MgTe2Zn [R3m]
functional: r2SCAN+rVV10
root-mean-square displacement of Mg along one axis at 0 K: 0.062 Å
root-mean-square displacement of Zn along one axis at 0 K: 0.052 Å
root-mean-square displacement of Te along one axis at 0 K: 0.042 Å